Formula  Symmetry  Case  Theory  Remark  Result
PtAl$_{3}$InGa  No. 24  -  MACE-MPA-0 (machine-learned potential)  -  arithmetic mean of the Voigt and Reuss shear moduli 30.25 GPa; VRH Young's modulus 80.28 GPa; highest zone-center phonon frequency of the computed cell 295.4 1/cm; ΔH$_{mix}$ relative to PtAl$_{4}$Ga (P4/mmm) and PtIn$_{4}$Ga (P4/mmm) 47.77 meV per atom; Hill-averaged Poisson ratio 0.327; polycrystalline longitudinal sound velocity 4.228 km s⁻¹
FrK2CrO4  I-42m  (100) surface, 9.6 Å film  DFT-HSE06  -  maximum local spin moment 0.853 μ_B
Ti$_{3}$Ni$_{3}$Ge$_{2}$Si  No. 189  -  DFT-PBEsol  -  wavenumber of the lowest-lying optical phonon at the Brillouin zone centre (negative if imaginary) 94.04 1/cm
ordered SnS$_{1.5}$Se$_{0.25}$Te$_{0.25}$  No. 8  -  DD-RSH-CAM  -  computed largest spacing between adjacent energy levels near the Fermi level 1.141 eV; computed HOMO-LUMO gap 1.141 eV
Fe11Ge5  Pm-3m  neutral Ge vacancy (site 1 of 3), 32-atom cell, Ge-rich  PET-OMat-S (machine-learned potential)  -  ΔE$_{f}$ 0.82 eV
Al$_{2}$SiSe  No. 122  -  MACE-MPA-0 (machine-learned potential)  -  elastic stiffness c44 31.52 GPa; highest zone-center phonon frequency of the computed cell 412.0 1/cm; Hill-averaged Poisson ratio 0.344; polycrystalline longitudinal sound velocity 6.097 km s⁻¹; isotropic aggregate V$_{S}$ 2.970 km s⁻¹; Debye characteristic temperature from elastic data 347.0 K
Zr$_{3}$FeAl$_{3}$Si$_{2}$  No. 189  (10$\bar{1}$0)-oriented surface, film 17.1 angstroms in thickness  r²SCAN+rVV10  -  E$_{vac}$ − E$_{F}$ 3.67 eV
GaAl4BP6  Cm  -  DFT-PBEsol  -  computed E$_{gap}$ 0.95 eV
In9Ga2Sn  Pmmm  -  DFT-r2SCAN  -  density of states within about 0.4 eV of the Fermi energy 0.431 states/eV per atom
Ba$_{2}$Fe$_{2}$OSe$_{2}$F$_{2}$  No. 139  (100)-oriented surface, film 4.1 angstroms in thickness  DFT-HSE06  doubtful: it includes the strain energy of another functional's geometry  surface formation energy 0.61 J m-2
Nb4AlGeC2  P-6m2  Bi substituting for Ge, 11.1% Bi  DFT-HSE06  -  density of states within about 0.4 eV of the Fermi energy 0.316 states/eV per atom
MgPdGa  No. 62  (010)-oriented surface, film 4.2 angstroms in thickness  DFT-PBEsol  -  E$_{vac}$ − E$_{F}$ 4.10 eV
Ga7P3Sb4  Cm  neutral P-on-Ga antisite (site 4 of 7), 42-atom cell, from the pure elements  AM05  doubtful: it includes the strain energy of another functional's geometry  ΔE$_{f}$ 1.87 eV
MnVSn2Se8  P-1  -  rVV10  not the ground state; doubtful: it relaxed to a cell whose proportions differ from the given one's by over 8%  ΔH$_{f}$ -0.37 eV per atom
MnSi2  -  (001) film, about 15 Å thick, with Sn for the outermost Si  DFT-PBEsol  -  computed E$_{gap}$ 0.00 eV
TiPtSi$_{2}$  No. 31  (010)-oriented surface, film 16.7 angstroms in thickness  DFT-HSE06  -  computed E$_{gap}$ 0.00 eV